Computed values

[DFT-r2SCAN] HfZr2Nb2N5 (hafnium zirconium niobium nitride) [R3m], (0001) in-plane biaxial strain of +1.6%: strain perpendicular to the (0001) plane = -1.608 %
[PBE+D3(BJ)] Al4Te2SeS [P3m1], -1.6% biaxial strain in the (0001) plane: strain perpendicular to the (0001) plane = 1.060 %
[PBE+D3(BJ)] TaMoS4 (tantalum molybdenum sulfide) [P-6m2], (0001) in-plane biaxial strain of -0.5%: strain perpendicular to the (0001) plane = 0.123 %
[DFT-PBE] RuCo2NiSi8 (ruthenium cobalt nickel silicide) [R3m], (0001) in-plane biaxial strain of +0.75%: strain perpendicular to the (0001) plane = -0.577 %
[DFT-PBEsol] Y-Sc compound YSc [P-6m2], (0001) in-plane biaxial strain of +2.4%: strain perpendicular to the (0001) plane = -1.306 %
[PBE+D3(BJ)] ZrSnS3Se [P3m1], (0001) in-plane biaxial strain of -2.4%: strain perpendicular to the (0001) plane = 1.273 %
[DFT-r2SCAN] Ti-Pb compound Ti3Pb [P63/mmc], (0001) in-plane biaxial strain of +3.6%: strain perpendicular to the (0001) plane = -2.530 %
[DFT-PBE] Ti2PBr [P-6m2], (0001) in-plane biaxial strain of -1%: strain perpendicular to the (0001) plane = 0.537 %
[rev-vdW-DF2] h-BN [P63/mmc], (0001) in-plane biaxial strain of -0.75%: strain perpendicular to the (0001) plane = -0.113 %
[DFT-PBE] In2Ga2Sb3P [R3m], (0001) in-plane biaxial strain of +2%: strain perpendicular to the (0001) plane = -1.034 %
[rev-vdW-DF2] SnMoS4 (tin molybdenum sulfide) [P-6m2], (0001) in-plane biaxial strain of +1.2%: strain perpendicular to the (0001) plane = -0.593 %
[DFT-PBE] NbMoCN [P3m1], (0001) in-plane biaxial strain of -1.2%: strain perpendicular to the (0001) plane = 0.567 %
[DFT-PBE] Co10NiCu [P3m1], +1.6% biaxial strain in the (0001) plane: strain perpendicular to the (0001) plane = -0.880 %
[DFT-PBE] hexagonal GaN, (0001) in-plane biaxial strain of +1%: strain perpendicular to the (0001) plane = -0.446 %
[DFT-r2SCAN] In4PAsSb2 [P3m1], (0001) in-plane biaxial strain of -2.25%: strain perpendicular to the (0001) plane = 1.211 %
[DFT-PBEsol] HgCd7S6Te2 [P3m1], (0001) in-plane biaxial strain of -1%: strain perpendicular to the (0001) plane = 0.875 %
[DFT-PBE] Mn-Fe compound MnFe2 [P-3m1], (0001) in-plane biaxial strain of +0.75%: strain perpendicular to the (0001) plane = -0.439 %
[DFT-PBE] Ga2AlN3 (gallium aluminum nitride) [P3m1], (0001) in-plane biaxial strain of +1.5%: strain perpendicular to the (0001) plane = -0.712 %
[DFT-r2SCAN] alpha-Ga2O3 [R-3c], -2.4% biaxial strain in the (0001) plane: strain perpendicular to the (0001) plane = 1.794 %
[DFT-r2SCAN] CaCuP [P63/mmc], +0.5% biaxial strain in the (0001) plane: strain perpendicular to the (0001) plane = -0.353 %
[DFT-PBE] TlBiS2 (thallium bismuth sulfide) [R-3m], (0001) in-plane biaxial strain of +1.5%: strain perpendicular to the (0001) plane = -1.468 %
[DFT-PBE] SnGe2Si2 [R3m], -1.2% biaxial strain in the (0001) plane: strain perpendicular to the (0001) plane = 0.651 %
[PBE+D3(BJ)] Bi2Te3 (bismuth telluride) [R-3m], (0001) in-plane biaxial strain of +2%: strain perpendicular to the (0001) plane = -2.178 %
[DFT-PBE] Bi2FeAlO6 (bismuth iron aluminum oxide) [R-3], (0001) in-plane biaxial strain of +2%: strain perpendicular to the (0001) plane = -0.844 %
[DFT-r2SCAN] ordered RuGe0.25Si0.75 [R3], (0001) in-plane biaxial strain of +3%: strain perpendicular to the (0001) plane = -1.630 %
[rev-vdW-DF2] Ge2BiSbTe5 [R3m], -1.5% biaxial strain in the (0001) plane: strain perpendicular to the (0001) plane = 1.254 %
[DFT-PBE] Ti3Co3Ge2Si [P-62m], (0001) in-plane biaxial strain of -1%: strain perpendicular to the (0001) plane = 1.073 %
[PBE+D3(BJ)] Sb2Te3 [R-3m], (0001) in-plane biaxial strain of +3%: strain perpendicular to the (0001) plane = -3.197 %
[DFT-r2SCAN] 8H-ZnS, (0001) in-plane biaxial strain of +1.6%: strain perpendicular to the (0001) plane = -0.902 %
[DFT (LDA)] CdZnSSe [P3m1], (0001) in-plane biaxial strain of -2.25%: strain perpendicular to the (0001) plane = 1.624 %
[DFT-PBEsol] Ni6Ge2P [P-62m], (0001) in-plane biaxial strain of +1%: strain perpendicular to the (0001) plane = -1.697 %
[DFT-PBE] Li16Nb2N8O [R-3], (0001) in-plane biaxial strain of +1.6%: strain perpendicular to the (0001) plane = -1.213 %